Computed values

At the WC level, a W-on-Sc substitution (WSc) in 2H-ScCuO2 [P6_3/mmc] (1 out of 8) shows a total magnetic moment per cell of 3 Bohr magnetons and a maximum local spin moment of 2.070 Bohr magnetons.
At the DFT-HSE06 level, a Se-on-Te substitution (SeTe) in Na2 O6 Si1 Te1 [R3] (1 out of 4) shows a theoretical largest eigenvalue gap in the neighborhood of the Fermi level of 5.260 eV and a theoretical E_LUMO − E_HOMO of 5.260 eV.
According to MEAM (force field), Al2 Pt3 [P6_3/mmc] (remark: without LO-TO splitting) has a highest optical phonon frequency at Γ of 443 1/cm.
At the DFT-r2SCAN level, a neutral Al vacancy (next to 6 Al, 4 Ni and 4 Pt) in RuPtNi2Al4 [P4mm] (32-atom cell) shows an electronic DOS in a window of about ±0.4 eV centered on the Fermi energy of 0.364 states/eV per atom.